Computed values

MgGaGe (No. 166) / DFT (r2SCAN) / occupation n_4s per Ga atom: 1.4 / centroid of the occupied Ga 4s PDOS (EF = 0): -5.89 eV / occupation n_4p per Ga atom: 1.9 / centroid of the occupied Ga 4p PDOS (EF = 0): -4.52 eV / occupation n_4s per Ge atom: 1.5 / centroid of the occupied Ge 4s PDOS (EF = 0): -8.97 eV
Sc2ZnAl2 (No. 127) / DFT (r2SCAN) / ε2^inter(0.5 eV): 61 / ε2^inter(0.75 eV): 33 / ε2^inter(1 eV): 31 / ε2^inter(1.25 eV): 29 / ε2^inter(1.5 eV): 27 / ε2^inter(2 eV): 22